the otherwise clean (10-10) surface of wurtzite ZnO at an adsorbed hydrogen coverage of 17.9 atoms nm⁻² (1.34 nm² cell) was studied in r2SCAN+rVV10 (remark: a rebuilt layer, which a real surface needn't reach; from a provisional projection), where its average O-Zn back-bond ICOHP before surface modification (bonds that stay intact, surface O that receives 1 added H) equals -2.47 eV and its post-modification mean ICOHP of surviving back bonds to Zn at surface O bonded to 1 added H equals -1.95 eV.